DFT results

We ran MEAM (force field) on Pd5Al3 (Pbam, No. 55) (+3% (010) biaxial strain, out-of-plane dimension fixed) and found that its strain energy is 26.73 meV/atom and its mean biaxial stress (tension positive) is 9.638 GPa.

We ran PBEsol on TiSiO4 (P2) (-0.8% uniaxial strain along [010]) and found that its strain energy is 0.264 meV/atom and its σ_uniaxial (tensile > 0) is -0.283 GPa.

When NbWV2O8 (P2/m) (+0.75% uniaxial strain along [100]) is calculated with MACE-MPA-0 (machine-learned potential) (remark: doubtful: it relaxed to a cell whose proportions differ from the given one's by over 8%), the strain energy is 0.219 meV/atom and the σ_uniaxial (tensile > 0) is 0.807 GPa.

We ran PBE+D3(BJ) on Ge4S7Se (P3m1, No. 156) ((0001) in-plane biaxial strain of +2%) and found that its strain energy is 7.415 meV/atom and its mean biaxial stress (tension positive) is 3.071 GPa.

We ran GFN1-xTB (tight binding) on InGaAlP3 (P3m1, No. 156) ((0001) in-plane biaxial strain of +1%) and found that its strain energy is 1.964 meV/atom and its mean biaxial stress (tension positive) is 1.350 GPa.

When ilmenite cadmium titanate (+2% (0001) biaxial strain, out-of-plane dimension fixed) is calculated with PBEsol, the strain energy is 11.91 meV/atom and the mean biaxial stress (tension positive) is 8.111 GPa.

When WMo3S8 (Imm2, No. 44) (+1.8% shear deformation between [100] and [001]) is calculated with PET-OMat-S+D3(BJ) (machine-learned potential), the strain energy is 1.431 meV/atom and the shearing stress (τ) is 1.458 GPa.

When CdZnO2 (R3m, No. 160) ((0001) in-plane biaxial strain of -0.5%) is calculated with PBEsol, the strain energy is 0.393 meV/atom and the mean biaxial stress (tension positive) is -0.789 GPa.

When HgZnSSe (P3m1) (-3.6% biaxial strain in the (10-10) plane) is calculated with PBEsol, the strain energy is 18.14 meV/atom and the mean biaxial stress (tension positive) is -3.331 GPa.

When Na7LiB4O10 (P1) (+1% biaxial strain in the (001) plane) is calculated with PBE, the strain energy is 0.292 meV/atom and the mean biaxial stress (tension positive) is 0.539 GPa.

When Ni3Cu4 (C2/m, No. 12) (under uniaxial strain of +1.5% in the [010] direction, other dimensions fixed) is calculated with PET-OMat-S (machine-learned potential), the strain energy is 2.093 meV/atom and the σ_uniaxial (tensile > 0) is 3.846 GPa.

When LiPt7 (Fm-3m, No. 225) (under uniaxial strain of +1.6% in the [110] direction) is calculated with GFN1-xTB (tight binding), the strain energy is 1.404 meV/atom and the σ_uniaxial (tensile > 0) is 1.280 GPa.

When Zn2SnSiO6 (R3) (+2.4% biaxial strain in the (0001) plane, other dimensions held) is calculated with PBEsol, the strain energy is 15.88 meV/atom and the mean biaxial stress (tension positive) is 10.22 GPa.

When Mg3Ag13 (P4mm, No. 99) ((001) in-plane biaxial strain of -1%) is calculated with EAM (force field), the strain energy is 0.643 meV/atom and the mean biaxial stress (tension positive) is -0.624 GPa.

We ran r2SCAN on In3GaN4 (Pm, No. 6) (+2% (001) biaxial strain, out-of-plane dimension fixed) and found that its strain energy is 11.23 meV/atom and its mean biaxial stress (tension positive) is 6.245 GPa.

We ran PBE on BaSrHf2O6 (P4/mmm, No. 123) ((001) in-plane biaxial strain of -1%) and found that its strain energy is 3.683 meV/atom and its mean biaxial stress (tension positive) is -3.908 GPa.

When HfTi2Si2 (I4/mmm, No. 139) (+2.4% (110) biaxial strain, out-of-plane dimension fixed) is calculated with PBE (remark: doubtful), the strain energy is 18.47 meV/atom.

We ran PBE on Ga4P2AsSb (Amm2, No. 38) (under uniaxial strain of +3% in the [100] direction, other dimensions fixed) and found that its strain energy is 7.539 meV/atom and its σ_uniaxial (tensile > 0) is 3.269 GPa.

When FeNiB (Ima2, No. 46) (under uniaxial strain of +2.4% in the [010] direction, other dimensions fixed) is calculated with PET-OMat-S (machine-learned potential), the strain energy is 6.039 meV/atom and the σ_uniaxial (tensile > 0) is 8.643 GPa.

We ran PET-OMat-S (machine-learned potential) on LaHg2 (P6/mmm, No. 191) ((0001) in-plane biaxial strain of -1%) and found that its strain energy is 1.432 meV/atom and its mean biaxial stress (tension positive) is -0.867 GPa.

When Mg3Zn2S5 (Immm, No. 71) (under uniaxial strain of -3% in the [010] direction) is calculated with PET-OMat-S (machine-learned potential), the strain energy is 5.799 meV/atom and the σ_uniaxial (tensile > 0) is -3.773 GPa.

When PbHfS3 (Pnma, No. 62) (under uniaxial strain of -1.5% in the [010] direction, other dimensions fixed) is calculated with PBEsol, the strain energy is 1.952 meV/atom and the σ_uniaxial (tensile > 0) is -1.752 GPa.

We ran r2SCAN on TiPtSiGe (Pmn21, No. 31) (under uniaxial strain of +3% in the [100] direction, other dimensions fixed) and found that its strain energy is 8.797 meV/atom and its σ_uniaxial (tensile > 0) is 5.932 GPa.

We ran PBEsol on CuAu-ordered Ga2SbAs (P-4m2) (+0.8% biaxial strain in the (100) plane) and found that its strain energy is 1.113 meV/atom and its mean biaxial stress (tension positive) is 0.966 GPa.